Calculated properties

* 4H-SiC, O_i-F_i associate, 4H polytype, charge 0, spin 1/2, about Cs symmetry, nucleus: Si with 1 O at 1.75 Å, 1 F at 1.80 Å and 3 C at 1.89 Å, 2.72 Å from the atom with the most spin: PBEsol on HSE06 geometries (remark: this charge is never the stable one) local spin population from Voronoi analysis 0.020 electrons
* wurtzite ZnO (P63mc), vacancy of Zn, charge +1, spin 3/2, about C3v symmetry, nucleus: Zn with 4 O at 1.96 to 1.98 Å, 4.84 Å from the atom with the most spin, mean of 6 alike: r²SCAN on HSE06 geometries local spin population from Voronoi analysis 0.003 electrons
* alpha-quartz SiO2 (P3221), Se on O's site, charge -1, spin 1/2, about C1 symmetry, nucleus: Se with 2 Si at 2.15 to 2.43 Å, part of the defect, 2.43 Å from the atom with the most spin: HSE06 (remark: this charge is never the stable one) local spin population from Voronoi analysis 0.231 electrons, spin-up minus spin-down s occupation in the atom's PAW sphere 0.009 electrons, p-projected spin magnetization within the atom's PAW sphere 0.141 electrons, d-projected spin magnetization within the atom's PAW sphere 0.006 electrons
* diamond cubic Si (No. 227), Si_i-Ge_Si associate, charge +1, spin 1/2, about Cs symmetry, nucleus: Si with 5 Si at 2.35 to 2.47 Å, 2.41 Å from the atom with the most spin, mean of 2 alike: DD-PBE0 on HSE06 geometries (remark: this charge is never the stable one) local spin population from Voronoi analysis 0.041 electrons
* sinoite (Si2N2O), Vac_N-B_Si associate, charge -1, spin 1/2, about C1 symmetry, nucleus: Si with 1 O at 1.68 Å, 2 N at 1.81 to 1.83 Å and 1 Si at 2.48 Å, 2.92 Å from the atom with the most spin: HSE06 (remark: this charge is never the stable one) local spin population from Voronoi analysis 0.237 electrons, spin-up minus spin-down s occupation in the atom's PAW sphere 0.017 electrons, p-projected spin magnetization within the atom's PAW sphere 0.049 electrons, d-projected spin magnetization within the atom's PAW sphere 0.026 electrons
* monoclinic HfO2 (P21/c), W on Hf's site, charge -1, spin 3/2, about C1 symmetry, nucleus: Hf with 7 O at 2.04 to 2.24 Å, 3.15 Å from the atom with the most spin: PBEsol on HSE06 geometries local spin population from Voronoi analysis 0.018 electrons
* beta-Si3N4, O_i-O_N associate, charge 0, spin 1/2, on the N site with 3 Si at a mean 1.73 Å, about Cs symmetry, nucleus: Si with 1 O at 1.64 Å and 3 N at 1.71 to 1.73 Å, part of the defect, 1.64 Å from the atom with the most spin: r²SCAN on HSE06 geometries local spin population from Voronoi analysis -0.010 electrons
* anatase TiO2, Cu_Ti, charge -1, spin 1, about D2d symmetry, nucleus: Cu with 6 O at 1.96 to 1.99 Å, part of the defect and with the most spin: r²SCAN on HSE06 geometries local spin population from Voronoi analysis 1.024 electrons
* InGaZnO4 (P2/m), S on O's site, Ga and Zn ordered in rows, charge +3, spin 1/2, on the O site with 3 In and 1 Zn at a mean 2.12 Å, about C1 symmetry, nucleus: Zn with 3 O at 1.85 to 1.99 Å and 1 S at 2.37 Å, 2.37 Å from the atom with the most spin: r²SCAN on HSE06 geometries (remark: this charge is never the stable one) local spin population from Voronoi analysis 0.037 electrons
* zinc-blende GaAs, Vac_Ga-Vac_As associate, charge -1, spin 1/2, about Cs symmetry, nucleus: As with 4 Ga at 2.44 to 2.49 Å, 2.47 Å from the atom with the most spin, mean of 2 alike: DD-PBE0 on HSE06 geometries (remark: this charge is never the stable one) local spin population from Voronoi analysis 0.040 electrons
* zinc-blende GaP, Vac_P, charge -2, spin 1/2, about C2 symmetry, nucleus: P with 4 Ga at 2.34 to 2.39 Å, 4.49 Å from the atom with the most spin, mean of 2 alike: HSE06 (remark: this charge is never the stable one) local spin population from Voronoi analysis 0.025 electrons, spin-up minus spin-down s occupation in the atom's PAW sphere 0.003 electrons, p-projected spin magnetization within the atom's PAW sphere 0.011 electrons, d-projected spin magnetization within the atom's PAW sphere 0.001 electrons
* hexagonal La2O3, Vac_La, charge -2, spin 1/2, about Cs symmetry, nucleus: La with 8 O at 2.34 to 2.88 Å, 2.75 Å from the atom with the most spin: r²SCAN on HSE06 geometries (remark: this charge is never the stable one; the state is in doubt) local spin population from Voronoi analysis -0.007 electrons